DFT-r2SCAN gives HfTcCoSn (F-43m) a magnetic moment of 0.00 μB/atom.

DFT-r2SCAN predicts that Sr2CaTaO6 (C2/m) has a magnetic moment of 0.10 μB/atom.